Calculated properties

BaPd2PSb [I4/mmm], neutral Pd-site vacancy (next to 4 Sb), 30-atom cell | BLYP | average DOS within approximately ±0.4 eV of the Fermi level: 0.420 states/eV per atom
SrYMg4Pt2 [Pm] | r2SCAN | average DOS within approximately ±0.4 eV of the Fermi level: 0.526 states/eV per atom
La5B2N4O2 [P-1] | vdW-DF-C09 | average DOS within approximately ±0.4 eV of the Fermi level: 0.248 states/eV per atom
L12 VPd3 | HSEsol | average DOS within approximately ±0.4 eV of the Fermi level: 0.479 states/eV per atom | near-E_F spin polarization: 19.85 % | max. atomic spin moment m_s: 2.075 μ_B
orthorhombic PtSi [Pnma], Ag substituting for Si, 1 in 16 | rev-vdW-DF2 | average DOS within approximately ±0.4 eV of the Fermi level: 0.223 states/eV per atom
BaCaPt3Cu [R3m] | r2SCAN | average DOS within approximately ±0.4 eV of the Fermi level: 0.439 states/eV per atom | G_H: 39.64 GPa | polycrystalline Young's modulus (Hill): 106.2 GPa | energy of mixing ΔE_mix (reference states: Ca2Pt3Cu and Ba2Pt3Cu, both in space group R-3m): 43.32 meV/atom | polycrystalline Poisson's ratio ν (Hill average): 0.339 | polycrystalline longitudinal sound velocity: 3.726 km s⁻¹
Ca2LaCu4Si4 [C2/m], Mn substituting for Cu (3-fold site), 1 in 12 | PBEsol | average DOS within approximately ±0.4 eV of the Fermi level: 0.495 states/eV per atom | near-E_F spin polarization: -4.82 % | cell spin magnetic moment: 2.743 μ_B | max. atomic spin moment m_s: 2.811 μ_B
TiAl2 [I4/mmm], neutral Ti-on-Al antisite, 27-atom cell | PBEsol | average DOS within approximately ±0.4 eV of the Fermi level: 0.674 states/eV per atom
InGa3As2Sb2 [Pmm2], neutral In interstitial, 32-atom cell | LDA | average DOS within approximately ±0.4 eV of the Fermi level: 0.161 states/eV per atom
Sr2Pt3Sn [R-3m], Ba substituting for Sr, 1 in 8 | PBEsol | average DOS within approximately ±0.4 eV of the Fermi level: 0.456 states/eV per atom
In6N3PAs2 [P31m] | N12 | average DOS within approximately ±0.4 eV of the Fermi level: 0.146 states/eV per atom
Sc3Cu4Sn2 [P31m], neutral Cu-site vacancy (6-fold site), 27-atom cell | r2SCAN | average DOS within approximately ±0.4 eV of the Fermi level: 0.580 states/eV per atom